Relaxed structures from a DFT study of interstitial B at the coincidence interface of C54 TiSi2(001) with N-terminated wurtzite AlN(000-1)

They can include metastable forms and reference structures, such as a clean host or a free molecule. Learned potentials proposed many of the starting structures, and made any amorphous part.

A slab (Al36BN36Si54Ti27, net moment 3.1 μB), relaxed in r2SCAN with the first 30 atoms held:
154
Lattice="9.5153 0 0 4.7153 8.2648 0 0 0 36.82" pbc="T T F"
N 11.582 5.033 13.535
N 3.676 2.253 13.556
N 5.257 5.02 13.551
N 8.428 5.037 13.63
N 9.986 7.765 13.648
N 6.824 7.767 13.685
N 6.841 2.275 13.767
N 10.032 2.282 13.76
N 13.161 7.754 13.779
Al 3.707 0.455 14.214
Al 2.186 3.245 14.186
Al 5.184 3.232 14.203
Al 3.673 5.826 14.19
Al 6.824 5.908 14.205
Al 10.04 5.924 14.163
Al 0.548 0.425 14.349
Al 6.831 0.414 14.312
Al 8.44 3.239 14.296
Si 3.765 4.089 16.39
Si 3.748 1.201 16.672
Si 6.241 5.48 16.676
Si 10.752 5.456 16.682
Si 6.358 0.007 16.789
Ti 6.246 2.646 16.754
Ti 10.914 2.659 16.809
Si 8.569 3.918 16.786
Ti 8.534 6.824 16.816
Ti 13.298 6.858 16.801
Si 6.066 8.249 16.817
Si 8.641 1.272 16.925
B 11.627 6.883 6.102
N 10.355 6.144 6.341
N 6.919 0.142 6.369
N 12.956 6.132 6.386
N 3.694 0.456 6.544
N 5.267 3.187 6.508
N 8.446 3.167 6.46
N 6.827 5.961 6.489
N 0.599 0.479 6.581
N 2.112 3.176 6.567
Al 6.922 2.203 6.775
Al 10.044 2.346 6.845
Al 8.36 4.979 6.77
Al 5.23 5.11 6.779
Al 6.904 7.763 6.842
Al 3.626 2.233 6.881
Al 11.614 4.896 6.975
Al 9.897 7.862 6.967
Al 13.301 7.861 7.036
N 6.834 2.222 8.737
N 5.201 5.018 8.739
N 8.466 5.037 8.737
N 10.013 2.237 8.84
N 6.792 7.798 8.835
N 3.704 2.276 8.859
N 11.597 5.033 8.88
N 10.011 7.783 8.871
N 13.191 7.803 8.899
Al 2.089 3.167 9.249
Al 8.432 3.181 9.203
Al 6.836 5.945 9.169
Al 3.681 0.437 9.264
Al 5.274 3.18 9.273
Al 3.661 5.952 9.327
Al 10.005 5.95 9.311
Al 6.865 0.435 9.358
Al 0.541 0.451 9.389
N 3.687 0.418 11.217
N 2.08 3.175 11.207
N 5.296 3.185 11.203
N 8.428 3.181 11.221
N 6.843 5.941 11.158
N 9.994 5.947 11.221
N 3.676 5.959 11.233
N 0.52 0.439 11.316
N 6.877 0.444 11.294
Al 3.682 2.26 11.646
Al 11.589 5.017 11.637
Al 5.273 5.026 11.663
Al 8.413 5.024 11.686
Al 6.834 7.762 11.729
Al 9.982 7.777 11.712
Al 6.857 2.281 11.765
Al 10.026 2.283 11.752
Al 13.175 7.772 11.791
Si 4.942 3.349 18.821
Ti 12.135 4.735 18.781
Ti 5.009 0.601 18.871
Si 2.698 1.999 18.873
Si 7.399 1.992 18.928
Si 9.738 3.336 18.929
Ti 7.375 4.736 18.892
Si 5.035 6.124 18.876
Si 9.793 6.128 18.887
Si 7.312 7.478 18.909
Si 12.084 7.475 18.92
Ti 9.78 0.597 19.029
Ti 2.628 0.614 21.031
Si 5.051 2.014 21.001
Si 2.587 3.357 20.991
Ti 5.008 4.72 21.023
Ti 9.749 4.747 21.039
Si 7.402 6.13 21.042
Si 12.174 6.093 21.004
Si 9.711 7.483 21.018
Ti 7.409 0.592 21.055
Si 9.791 2.019 21.087
Si 7.346 3.343 21.054
Si 4.955 7.435 21.084
Ti 3.826 2.683 23.134
Si 10.986 4.042 23.146
Ti 10.942 6.791 23.133
Si 8.577 8.182 23.13
Si 1.421 1.281 23.177
Si 6.166 1.29 23.152
Ti 8.567 2.679 23.198
Si 6.232 4.089 23.202
Si 3.779 5.412 23.159
Si 8.524 5.407 23.168
Ti 6.186 6.793 23.19
Si 13.349 8.193 23.186
Si 3.817 1.252 25.218
Si 10.938 5.385 25.248
Si 10.978 8.183 25.233
Si 8.565 1.278 25.332
Ti 6.193 2.663 25.326
Ti 10.965 2.673 25.326
Si 3.874 4.088 25.291
Si 8.548 4.098 25.346
Ti 8.55 6.813 25.286
Ti 13.339 6.799 25.323
Si 6.193 8.206 25.312
Si 6.137 5.413 25.403
Ti 5.032 0.593 27.34
Si 9.82 6.103 27.344
Si 2.811 1.893 27.384
Ti 12.121 4.653 27.446
Si 12.123 7.42 27.419
Ti 9.839 0.698 27.479
Si 7.38 1.941 27.474
Si 4.974 3.426 27.494
Si 9.678 3.394 27.456
Si 7.297 7.537 27.457
Ti 7.404 4.754 27.65
Si 4.931 6.196 27.647
Si 1.624 2.655 29.24
Si 8.577 6.848 29.351
Ti 6.537 0.245 29.48
Si 6.25 2.961 29.475
Ti 10.171 4.921 29.538
Ti 8.696 2.343 29.634
Si 12.444 6.125 29.565
Si 13.766 8.012 29.716
Si 7.71 4.698 30.326

A slab (Al36BN36Si54Ti27, net moment 3.2 μB), relaxed in r2SCAN with the first 30 atoms held:
154
Lattice="9.5153 0 0 4.7153 8.2648 0 0 0 36.82" pbc="T T F"
N 11.582 5.033 13.535
N 3.676 2.253 13.556
N 5.257 5.02 13.551
N 8.428 5.037 13.63
N 9.986 7.765 13.648
N 6.824 7.767 13.685
N 6.841 2.275 13.767
N 10.032 2.282 13.76
N 13.161 7.754 13.779
Al 3.707 0.455 14.214
Al 2.186 3.245 14.186
Al 5.184 3.232 14.203
Al 3.673 5.826 14.19
Al 6.824 5.908 14.205
Al 10.04 5.924 14.163
Al 0.548 0.425 14.349
Al 6.831 0.414 14.312
Al 8.44 3.239 14.296
Si 3.765 4.089 16.39
Si 3.748 1.201 16.672
Si 6.241 5.48 16.676
Si 10.752 5.456 16.682
Si 6.358 0.007 16.789
Ti 6.246 2.646 16.754
Ti 10.914 2.659 16.809
Si 8.569 3.918 16.786
Ti 8.534 6.824 16.816
Ti 13.298 6.858 16.801
Si 6.066 8.249 16.817
Si 8.641 1.272 16.925
B 8.37 6.884 6.108
N 9.642 6.155 6.333
N 3.641 0.146 6.383
N 7.048 6.126 6.387
N 6.871 0.454 6.507
N 2.091 3.161 6.495
N 5.272 3.185 6.503
N 8.423 3.176 6.513
N 3.687 5.961 6.496
N 0.446 0.479 6.578
Al 3.623 2.196 6.777
Al 9.997 2.345 6.84
Al 11.684 4.972 6.782
Al 5.286 5.11 6.777
Al 13.089 7.766 6.838
Al 6.921 2.229 6.863
Al 8.407 4.887 6.959
Al 6.685 7.856 7.032
Al 10.107 7.864 6.958
N 3.714 2.22 8.738
N 5.307 5.013 8.739
N 11.553 5.046 8.739
N 10.013 2.237 8.836
N 6.844 2.27 8.842
N 13.185 7.802 8.834
N 8.423 5.018 8.866
N 6.79 7.795 8.895
N 10.001 7.781 8.865
Al 2.091 3.177 9.16
Al 3.671 5.95 9.159
Al 3.699 0.421 9.327
Al 6.881 0.445 9.293
Al 5.279 3.176 9.269
Al 8.433 3.166 9.287
Al 6.847 5.941 9.325
Al 10.002 5.947 9.305
Al 0.489 0.449 9.383
N 3.69 0.424 11.235
N 2.095 3.181 11.155
N 5.269 3.183 11.2
N 3.673 5.948 11.154
N 6.84 5.949 11.231
N 10.008 5.946 11.217
N 0.511 0.438 11.312
N 6.879 0.436 11.275
N 8.44 3.175 11.267
Al 11.606 5.019 11.625
Al 3.675 2.269 11.665
Al 6.85 2.27 11.742
Al 10.04 2.282 11.75
Al 5.247 5.024 11.662
Al 8.429 5.021 11.7
Al 10 7.775 11.712
Al 6.823 7.776 11.753
Al 13.165 7.755 11.758
Si 4.942 3.349 18.821
Ti 12.135 4.734 18.781
Ti 5.009 0.601 18.871
Si 2.698 1.999 18.873
Si 7.398 1.991 18.929
Si 9.737 3.335 18.929
Ti 7.375 4.736 18.891
Si 5.035 6.124 18.876
Si 9.793 6.128 18.887
Si 7.311 7.478 18.909
Si 12.084 7.475 18.92
Ti 9.78 0.596 19.029
Ti 2.627 0.614 21.031
Si 5.05 2.014 21.002
Si 2.586 3.357 20.991
Ti 5.007 4.719 21.023
Ti 9.748 4.747 21.039
Si 7.402 6.13 21.042
Si 12.174 6.093 21.004
Si 9.711 7.483 21.018
Ti 7.408 0.592 21.055
Si 9.79 2.019 21.087
Si 7.345 3.343 21.054
Si 4.955 7.435 21.084
Ti 3.825 2.682 23.134
Si 10.986 4.041 23.147
Ti 10.941 6.79 23.133
Si 8.576 8.181 23.129
Si 1.42 1.281 23.177
Si 6.165 1.29 23.152
Ti 8.566 2.678 23.199
Si 6.231 4.088 23.203
Si 3.778 5.411 23.16
Si 8.523 5.407 23.168
Ti 6.185 6.793 23.19
Si 13.348 8.192 23.186
Si 3.815 1.252 25.217
Si 10.936 5.385 25.249
Si 10.976 8.182 25.233
Si 8.564 1.277 25.332
Ti 6.191 2.662 25.327
Ti 10.963 2.672 25.326
Si 3.872 4.087 25.292
Si 8.545 4.097 25.347
Ti 8.549 6.812 25.286
Ti 13.337 6.798 25.324
Si 6.191 8.204 25.312
Si 6.135 5.412 25.403
Ti 5.031 0.593 27.338
Si 9.819 6.104 27.346
Si 2.809 1.891 27.385
Ti 12.119 4.651 27.446
Si 12.122 7.419 27.42
Ti 9.838 0.696 27.479
Si 7.379 1.941 27.474
Si 4.972 3.424 27.495
Si 9.675 3.393 27.456
Si 7.297 7.536 27.457
Si 4.928 6.195 27.647
Ti 7.403 4.755 27.651
Si 1.621 2.653 29.239
Si 8.578 6.849 29.352
Ti 6.523 0.238 29.481
Si 6.248 2.959 29.476
Ti 10.167 4.919 29.539
Ti 8.693 2.34 29.633
Si 12.439 6.121 29.566
Si 13.756 8.011 29.713
Si 7.706 4.694 30.326

A slab (Al36BN36Si54Ti27, net moment 3.2 μB), relaxed in r2SCAN with the first 30 atoms held:
154
Lattice="9.5153 0 0 4.7153 8.2648 0 0 0 36.82" pbc="T T F"
N 11.582 5.033 13.535
N 3.676 2.253 13.556
N 5.257 5.02 13.551
N 8.428 5.037 13.63
N 9.986 7.765 13.648
N 6.824 7.767 13.685
N 6.841 2.275 13.767
N 10.032 2.282 13.76
N 13.161 7.754 13.779
Al 3.707 0.455 14.214
Al 2.186 3.245 14.186
Al 5.184 3.232 14.203
Al 3.673 5.826 14.19
Al 6.824 5.908 14.205
Al 10.04 5.924 14.163
Al 0.548 0.425 14.349
Al 6.831 0.414 14.312
Al 8.44 3.239 14.296
Si 3.765 4.089 16.39
Si 3.748 1.201 16.672
Si 6.241 5.48 16.676
Si 10.752 5.456 16.682
Si 6.358 0.007 16.789
Ti 6.246 2.646 16.754
Ti 10.914 2.659 16.809
Si 8.569 3.918 16.786
Ti 8.534 6.824 16.816
Ti 13.298 6.858 16.801
Si 6.066 8.249 16.817
Si 8.641 1.272 16.925
B 10.014 4.039 6.1
N 10.011 5.502 6.323
N 8.701 3.267 6.376
N 11.336 3.272 6.388
N 3.669 0.441 6.483
N 6.893 0.442 6.454
N 5.267 3.188 6.509
N 6.822 5.93 6.549
N 0.523 0.338 6.583
N 3.685 5.933 6.566
Al 3.587 2.248 6.777
Al 6.951 2.245 6.773
Al 6.881 7.715 6.842
Al 13.108 7.72 6.844
Al 10.001 7.896 6.777
Al 5.255 5.089 6.881
Al 10.018 2.103 7.041
Al 8.305 5.059 6.962
Al 11.714 5.065 6.969
N 3.657 2.311 8.74
N 6.879 2.303 8.739
N 10.003 7.736 8.734
N 6.79 7.793 8.835
N 13.185 7.8 8.838
N 10.014 2.23 8.903
N 5.254 4.993 8.858
N 8.429 5.004 8.869
N 11.585 5.015 8.877
Al 3.688 0.432 9.176
Al 6.869 0.439 9.21
Al 3.679 5.955 9.246
Al 2.082 3.185 9.326
Al 5.273 3.18 9.274
Al 6.827 5.948 9.257
Al 10.001 5.943 9.308
Al 0.514 0.402 9.39
Al 8.432 3.184 9.354
N 3.698 0.427 11.164
N 6.867 0.444 11.229
N 2.086 3.173 11.233
N 5.281 3.16 11.203
N 3.671 5.963 11.206
N 6.845 5.955 11.21
N 10 5.959 11.219
N 0.515 0.43 11.317
N 8.433 3.173 11.288
Al 5.259 5.024 11.642
Al 11.599 5.035 11.637
Al 3.687 2.248 11.667
Al 8.419 5.037 11.699
Al 6.841 7.773 11.729
Al 9.99 7.788 11.699
Al 6.844 2.259 11.765
Al 10.031 2.265 11.782
Al 13.157 7.767 11.761
Si 4.943 3.349 18.821
Ti 12.135 4.735 18.781
Ti 5.009 0.602 18.871
Si 2.698 1.999 18.873
Si 7.399 1.992 18.929
Si 9.738 3.336 18.929
Ti 7.375 4.736 18.892
Si 5.035 6.124 18.876
Si 9.793 6.128 18.887
Si 7.312 7.478 18.909
Si 12.084 7.476 18.92
Ti 9.78 0.597 19.029
Ti 2.628 0.614 21.031
Si 5.051 2.014 21.002
Si 2.587 3.357 20.991
Ti 5.008 4.72 21.023
Ti 9.749 4.747 21.039
Si 7.402 6.13 21.042
Si 12.174 6.093 21.004
Si 9.712 7.483 21.018
Ti 7.409 0.592 21.055
Si 9.791 2.02 21.087
Si 7.346 3.344 21.054
Si 4.955 7.435 21.084
Ti 3.826 2.683 23.134
Si 10.987 4.042 23.146
Ti 10.942 6.792 23.134
Si 8.577 8.182 23.129
Si 1.421 1.281 23.177
Si 6.166 1.29 23.153
Ti 8.567 2.679 23.199
Si 6.232 4.089 23.203
Si 3.779 5.412 23.16
Si 8.524 5.407 23.168
Ti 6.186 6.794 23.19
Si 13.349 8.193 23.186
Si 3.817 1.252 25.218
Si 10.938 5.385 25.248
Si 10.977 8.183 25.234
Si 8.565 1.278 25.333
Ti 6.192 2.663 25.327
Ti 10.964 2.673 25.325
Si 3.873 4.088 25.291
Si 8.547 4.098 25.346
Ti 8.55 6.813 25.286
Ti 13.339 6.799 25.324
Si 6.193 8.206 25.312
Si 6.137 5.413 25.402
Ti 5.032 0.593 27.34
Si 9.82 6.104 27.344
Si 2.81 1.892 27.384
Ti 12.121 4.653 27.446
Si 12.122 7.419 27.42
Ti 9.839 0.697 27.48
Si 7.38 1.942 27.475
Si 4.974 3.426 27.495
Si 9.677 3.394 27.456
Si 7.298 7.535 27.456
Si 4.93 6.195 27.647
Ti 7.405 4.755 27.65
Si 1.624 2.655 29.24
Si 8.579 6.849 29.351
Ti 6.533 0.242 29.482
Si 6.25 2.962 29.476
Ti 10.173 4.922 29.538
Ti 8.696 2.344 29.633
Si 12.447 6.122 29.565
Si 13.764 8.013 29.716
Si 7.71 4.698 30.325

A slab (Al36N36Si54Ti27, net moment 6.2 μB), relaxed in r2SCAN with the first 30 atoms held:
153
Lattice="9.5153 0 0 4.7153 8.2648 0 0 0 36.82" pbc="T T F"
N 11.582 5.033 13.535
N 3.676 2.253 13.556
N 5.257 5.02 13.551
N 8.428 5.037 13.63
N 9.986 7.765 13.648
N 6.824 7.767 13.685
N 6.841 2.275 13.767
N 10.032 2.282 13.76
N 13.161 7.754 13.779
Al 3.707 0.455 14.214
Al 2.186 3.245 14.186
Al 5.184 3.232 14.203
Al 3.673 5.826 14.19
Al 6.824 5.908 14.205
Al 10.04 5.924 14.163
Al 0.548 0.425 14.349
Al 6.831 0.414 14.312
Al 8.44 3.239 14.296
Si 3.765 4.089 16.39
Si 3.748 1.201 16.672
Si 6.241 5.48 16.676
Si 10.752 5.456 16.682
Si 6.358 0.007 16.789
Ti 6.246 2.646 16.754
Ti 10.914 2.659 16.809
Si 8.569 3.918 16.786
Ti 8.534 6.824 16.816
Ti 13.298 6.858 16.801
Si 6.066 8.249 16.817
Si 8.641 1.272 16.925
N 6.869 0.43 6.495
N 2.096 3.186 6.547
N 6.839 5.941 6.535
N 0.522 0.427 6.556
N 3.696 0.431 6.556
N 5.266 3.188 6.576
N 8.439 3.185 6.556
N 3.668 5.943 6.563
N 10.016 5.942 6.577
Al 6.857 2.199 6.879
Al 3.629 2.258 6.87
Al 10.076 2.292 6.884
Al 8.373 5.049 6.883
Al 11.639 4.98 6.869
Al 5.27 5.076 6.866
Al 6.856 7.734 6.861
Al 10.024 7.83 6.861
Al 13.113 7.767 6.858
N 9.992 2.245 8.83
N 3.707 2.263 8.842
N 6.861 2.282 8.828
N 5.245 4.997 8.841
N 8.447 4.995 8.831
N 11.582 5.04 8.844
N 6.801 7.802 8.83
N 9.996 7.763 8.833
N 13.188 7.791 8.831
Al 2.087 3.182 9.217
Al 6.837 5.946 9.225
Al 0.513 0.431 9.348
Al 3.691 0.423 9.273
Al 6.875 0.43 9.267
Al 5.276 3.181 9.316
Al 8.438 3.175 9.342
Al 10.007 5.945 9.311
Al 3.667 5.954 9.255
N 3.691 0.417 11.216
N 2.08 3.175 11.187
N 5.285 3.174 11.234
N 9.999 5.949 11.223
N 3.67 5.961 11.206
N 6.849 5.951 11.19
N 0.516 0.436 11.293
N 6.876 0.437 11.26
N 8.439 3.176 11.283
Al 5.262 5.029 11.649
Al 11.597 5.022 11.629
Al 3.677 2.257 11.654
Al 8.42 5.033 11.701
Al 6.831 7.769 11.733
Al 9.993 7.778 11.706
Al 6.85 2.263 11.764
Al 10.039 2.272 11.766
Al 13.168 7.767 11.765
Si 4.942 3.349 18.821
Ti 12.135 4.735 18.781
Ti 5.009 0.602 18.871
Si 2.698 1.999 18.873
Si 7.399 1.992 18.929
Si 9.738 3.336 18.929
Ti 7.375 4.736 18.892
Si 5.035 6.124 18.876
Si 9.793 6.128 18.887
Si 7.312 7.479 18.909
Si 12.084 7.476 18.92
Ti 9.78 0.597 19.029
Ti 2.628 0.614 21.031
Si 5.051 2.014 21.002
Si 2.587 3.357 20.991
Ti 5.008 4.72 21.023
Ti 9.749 4.747 21.039
Si 7.402 6.13 21.042
Si 12.175 6.093 21.005
Si 9.712 7.483 21.018
Ti 7.409 0.592 21.055
Si 9.791 2.02 21.087
Si 7.346 3.344 21.054
Si 4.956 7.435 21.084
Ti 3.826 2.683 23.134
Si 10.987 4.042 23.147
Ti 10.942 6.791 23.133
Si 8.577 8.182 23.129
Si 1.421 1.281 23.177
Si 6.166 1.29 23.153
Ti 8.567 2.679 23.199
Si 6.232 4.089 23.203
Si 3.779 5.412 23.16
Si 8.524 5.407 23.168
Ti 6.186 6.793 23.19
Si 13.349 8.193 23.186
Si 3.817 1.252 25.218
Si 10.938 5.386 25.248
Si 10.978 8.183 25.233
Si 8.566 1.278 25.333
Ti 6.193 2.662 25.327
Ti 10.965 2.673 25.326
Si 3.874 4.088 25.292
Si 8.547 4.098 25.347
Ti 8.55 6.813 25.286
Ti 13.339 6.799 25.324
Si 6.193 8.205 25.312
Si 6.137 5.413 25.403
Ti 5.032 0.593 27.339
Si 9.821 6.104 27.345
Si 2.811 1.893 27.385
Ti 12.121 4.652 27.446
Si 12.124 7.421 27.421
Ti 9.84 0.698 27.479
Si 7.38 1.941 27.475
Si 4.974 3.426 27.495
Si 9.677 3.393 27.456
Si 7.298 7.536 27.457
Si 4.931 6.195 27.647
Ti 7.405 4.756 27.651
Si 1.623 2.655 29.24
Si 8.583 6.852 29.351
Ti 6.523 0.239 29.483
Si 6.25 2.959 29.476
Ti 10.17 4.92 29.538
Ti 8.695 2.342 29.633
Si 12.44 6.122 29.566
Si 13.755 8.014 29.712
Si 7.708 4.697 30.326

A slab (Al36BN36Si54Ti27, net moment 3.1 μB), relaxed in r2SCAN with the first 30 atoms held:
154
Lattice="9.5153 0 0 4.7153 8.2648 0 0 0 36.82" pbc="T T F"
N 11.582 5.033 13.535
N 3.676 2.253 13.556
N 5.257 5.02 13.551
N 8.428 5.037 13.63
N 9.986 7.765 13.648
N 6.824 7.767 13.685
N 6.841 2.275 13.767
N 10.032 2.282 13.76
N 13.161 7.754 13.779
Al 3.707 0.455 14.214
Al 2.186 3.245 14.186
Al 5.184 3.232 14.203
Al 3.673 5.826 14.19
Al 6.824 5.908 14.205
Al 10.04 5.924 14.163
Al 0.548 0.425 14.349
Al 6.831 0.414 14.312
Al 8.44 3.239 14.296
Si 3.765 4.089 16.39
Si 3.748 1.201 16.672
Si 6.241 5.48 16.676
Si 10.752 5.456 16.682
Si 6.358 0.007 16.789
Ti 6.246 2.646 16.754
Ti 10.914 2.659 16.809
Si 8.569 3.918 16.786
Ti 8.534 6.824 16.816
Ti 13.298 6.858 16.801
Si 6.066 8.249 16.817
Si 8.641 1.272 16.925
B 2.129 1.364 6.107
N 0.85 0.622 6.334
N 3.452 0.61 6.382
N 2.129 2.887 6.388
N 6.855 0.446 6.471
N 8.425 3.203 6.53
N 3.676 5.923 6.515
N 10.005 5.936 6.507
N 5.329 3.219 6.599
N 6.85 5.92 6.562
Al 6.899 2.257 6.839
Al 11.659 4.95 6.781
Al 5.274 5.058 6.847
Al 13.119 7.75 6.774
Al 9.972 7.863 6.773
Al 8.364 4.981 6.879
Al 3.821 2.344 7.023
Al 9.907 2.333 6.971
Al 6.826 7.643 6.972
N 11.564 4.973 8.74
N 9.951 7.775 8.733
N 13.207 7.81 8.742
N 3.695 2.268 8.903
N 6.856 2.261 8.852
N 10.016 2.253 8.872
N 5.256 5.004 8.864
N 8.441 5.014 8.854
N 6.811 7.784 8.871
Al 6.871 0.425 9.206
Al 3.662 5.95 9.159
Al 3.68 0.417 9.328
Al 2.076 3.169 9.322
Al 5.301 3.189 9.319
Al 8.429 3.181 9.304
Al 6.843 5.931 9.267
Al 10.002 5.94 9.267
Al 0.515 0.43 9.351
N 3.698 0.412 11.238
N 6.873 0.421 11.23
N 2.082 3.183 11.232
N 5.287 3.176 11.243
N 6.848 5.948 11.218
N 3.655 5.962 11.158
N 10.014 5.956 11.19
N 0.511 0.431 11.294
N 8.439 3.177 11.278
Al 5.252 5.032 11.636
Al 11.6 5.036 11.643
Al 3.69 2.261 11.665
Al 6.855 2.256 11.736
Al 8.428 5.03 11.687
Al 6.826 7.763 11.742
Al 10.004 7.772 11.716
Al 10.026 2.269 11.769
Al 13.159 7.758 11.752
Si 4.943 3.35 18.821
Ti 12.135 4.735 18.781
Ti 5.009 0.602 18.871
Si 2.698 2 18.873
Si 7.399 1.992 18.929
Si 9.738 3.336 18.929
Ti 7.375 4.737 18.892
Si 5.035 6.124 18.876
Si 9.793 6.128 18.887
Si 7.312 7.479 18.909
Si 12.084 7.476 18.92
Ti 9.78 0.597 19.029
Ti 2.628 0.614 21.031
Si 5.051 2.015 21.002
Si 2.587 3.357 20.991
Ti 5.008 4.72 21.023
Ti 9.749 4.748 21.039
Si 7.402 6.131 21.042
Si 12.174 6.093 21.005
Si 9.711 7.483 21.018
Ti 7.409 0.593 21.055
Si 9.791 2.02 21.087
Si 7.346 3.344 21.054
Si 4.955 7.435 21.084
Ti 3.825 2.683 23.134
Si 10.986 4.042 23.147
Ti 10.942 6.792 23.134
Si 8.577 8.182 23.129
Si 1.421 1.281 23.177
Si 6.166 1.291 23.153
Ti 8.567 2.679 23.199
Si 6.232 4.089 23.203
Si 3.779 5.412 23.16
Si 8.524 5.408 23.168
Ti 6.186 6.794 23.19
Si 13.348 8.194 23.186
Si 3.817 1.252 25.218
Si 10.937 5.386 25.248
Si 10.977 8.184 25.234
Si 8.565 1.278 25.333
Ti 6.192 2.663 25.327
Ti 10.964 2.673 25.325
Si 3.873 4.088 25.291
Si 8.547 4.098 25.346
Ti 8.549 6.813 25.286
Ti 13.339 6.799 25.324
Si 6.192 8.206 25.313
Si 6.136 5.413 25.402
Ti 5.032 0.594 27.34
Si 9.821 6.105 27.344
Si 2.81 1.893 27.384
Ti 12.121 4.653 27.446
Si 12.122 7.419 27.419
Ti 9.839 0.698 27.48
Si 7.379 1.943 27.475
Si 4.974 3.427 27.495
Si 9.677 3.394 27.456
Si 7.297 7.536 27.457
Ti 7.405 4.755 27.65
Si 4.93 6.196 27.647
Si 1.623 2.655 29.24
Si 8.58 6.85 29.351
Ti 6.533 0.244 29.481
Si 6.25 2.963 29.476
Ti 10.173 4.922 29.537
Ti 8.695 2.345 29.633
Si 12.446 6.124 29.565
Si 13.764 8.014 29.717
Si 7.71 4.7 30.325

A slab (Al36BN36Si54Ti27, net moment 6.2 μB), relaxed in r2SCAN with the first 30 atoms held:
154
Lattice="9.5153 0 0 4.7153 8.2648 0 0 0 36.82" pbc="T T F"
N 11.582 5.033 13.535
N 3.676 2.253 13.556
N 5.257 5.02 13.551
N 8.428 5.037 13.63
N 9.986 7.765 13.648
N 6.824 7.767 13.685
N 6.841 2.275 13.767
N 10.032 2.282 13.76
N 13.161 7.754 13.779
Al 3.707 0.455 14.214
Al 2.186 3.245 14.186
Al 5.184 3.232 14.203
Al 3.673 5.826 14.19
Al 6.824 5.908 14.205
Al 10.04 5.924 14.163
Al 0.548 0.425 14.349
Al 6.831 0.414 14.312
Al 8.44 3.239 14.296
Si 3.765 4.089 16.39
Si 3.748 1.201 16.672
Si 6.241 5.48 16.676
Si 10.752 5.456 16.682
Si 6.358 0.007 16.789
Ti 6.246 2.646 16.754
Ti 10.914 2.659 16.809
Si 8.569 3.918 16.786
Ti 8.534 6.824 16.816
Ti 13.298 6.858 16.801
Si 6.066 8.249 16.817
Si 8.641 1.272 16.925
N 3.696 0.432 6.529
N 8.441 3.187 6.5
N 3.669 5.942 6.546
N 0.526 0.437 6.556
N 6.869 0.432 6.555
N 2.096 3.186 6.564
N 5.265 3.187 6.576
N 6.841 5.942 6.559
N 10.013 5.939 6.577
Al 3.642 2.225 6.866
Al 6.912 2.297 6.88
Al 10.008 2.322 6.859
Al 8.395 4.972 6.864
Al 11.655 5.005 6.869
Al 5.234 5.071 6.87
Al 13.173 7.72 6.882
Al 6.878 7.773 6.862
Al 9.947 7.81 6.881
N 6.842 2.248 8.829
N 10.021 2.239 8.833
N 3.698 2.281 8.841
N 5.267 4.997 8.842
N 8.436 5.028 8.835
N 11.573 5.024 8.845
N 6.791 7.783 8.83
N 10.029 7.77 8.83
N 13.168 7.815 8.829
Al 3.69 0.428 9.231
Al 3.666 5.951 9.218
Al 0.517 0.438 9.348
Al 6.874 0.435 9.345
Al 2.085 3.178 9.252
Al 5.274 3.177 9.317
Al 8.442 3.177 9.264
Al 6.841 5.947 9.271
Al 10.006 5.944 9.311
N 3.693 0.416 11.196
N 2.082 3.177 11.205
N 5.286 3.175 11.234
N 3.671 5.964 11.188
N 6.847 5.952 11.211
N 10.001 5.952 11.223
N 0.515 0.435 11.294
N 6.877 0.436 11.29
N 8.438 3.177 11.253
Al 11.599 5.026 11.629
Al 3.678 2.254 11.653
Al 5.259 5.029 11.65
Al 8.423 5.027 11.694
Al 6.833 7.773 11.733
Al 9.986 7.777 11.714
Al 6.856 2.273 11.765
Al 10.032 2.275 11.756
Al 13.173 7.762 11.775
Si 4.941 3.349 18.819
Ti 12.135 4.735 18.782
Ti 5.009 0.6 18.871
Si 2.698 1.999 18.874
Si 7.396 1.992 18.926
Si 9.739 3.338 18.93
Ti 7.375 4.738 18.89
Si 5.036 6.124 18.874
Si 9.792 6.127 18.89
Si 7.311 7.479 18.911
Si 12.085 7.474 18.919
Ti 9.779 0.599 19.028
Ti 2.63 0.613 21.036
Ti 7.409 0.592 21.05
Si 5.052 2.016 20.996
Si 7.345 3.344 21.046
Si 2.578 3.36 20.995
Ti 5.003 4.722 21.019
Ti 9.746 4.747 21.044
Si 7.409 6.13 21.045
Si 12.167 6.096 21.008
Si 9.713 7.482 21.026
Si 9.791 2.021 21.085
Si 4.954 7.436 21.079
Si 6.162 1.281 23.143
Ti 3.824 2.678 23.123
Ti 10.937 6.788 23.149
Si 8.578 8.176 23.146
Si 1.417 1.28 23.179
Ti 8.57 2.689 23.192
Si 6.23 4.093 23.185
Si 10.991 4.059 23.164
Si 3.774 5.418 23.159
Si 8.522 5.402 23.186
Ti 6.184 6.795 23.182
Si 13.345 8.189 23.18
Si 3.82 1.28 25.225
Si 10.972 8.201 25.247
Si 8.569 1.273 25.303
Ti 6.193 2.665 25.288
Ti 10.965 2.672 25.333
Si 3.829 4.063 25.267
Si 10.902 5.406 25.311
Ti 8.558 6.807 25.312
Ti 13.314 6.799 25.331
Si 6.191 8.182 25.301
Si 8.581 4.077 25.38
Si 6.138 5.42 25.371
Ti 5.01 0.663 27.368
Si 2.668 1.673 27.363
Si 7.394 1.943 27.405
Si 5.03 3.626 27.37
Ti 9.808 0.633 27.468
Si 9.774 3.316 27.51
Ti 2.623 4.598 27.468
Si 9.798 6.19 27.473
Si 7.254 7.44 27.484
Si 12.136 7.5 27.476
Si 4.919 6.183 27.614
Ti 7.391 4.706 27.651
B 3.93 2.561 28.728
Si 1.912 2.731 29.427
Si 5.974 2.658 29.426
Si 8.366 6.693 29.473
Ti 8.641 2.273 29.585
Ti 10.024 4.812 29.582
Si 12.313 5.96 29.619
Si 13.454 7.962 29.622
Ti 10.764 8.053 29.562
Si 7.504 4.512 30.321
